Calculated properties

We ran r2SCAN meta-GGA on an isolated [100] wire in vacuum, 1.08 nm in diameter, of ScAl in Pm-3m (wire stoichiometry Al₈Sc₈, 16 atoms in the 1D unit cell) (remark: magnetic here, unlike the bulk, perhaps spuriously) and found that its average relaxation-induced bond strain with respect to the ideal as-cut geometry is -0.3 % and its greatest width of the nanowire between atomic centres is 9.8 angstrom.
When an isolated [100] wire in vacuum, 0.81 nm in diameter, of Ni₂Si in Pnma (wire stoichiometry Ni₁₆Si₈, 24 atoms in the 1D unit cell) is calculated with r2SCAN meta-GGA (remark: partly reconstructed from the ideal cut), the average relaxation-induced bond strain with respect to the ideal as-cut geometry is -1.2 % and the greatest width of the nanowire between atomic centres is 6.8 angstrom.
When an isolated [2-1-10] wire in vacuum, 0.58 nm in diameter, of Pd₂Al₃ in P-3m1 (wire stoichiometry Al₄Pd₃, 7 atoms in the 1D unit cell) is calculated with r2SCAN meta-GGA, the average relaxation-induced bond strain with respect to the ideal as-cut geometry is -1.6 % and the greatest width of the nanowire between atomic centres is 4.4 angstrom.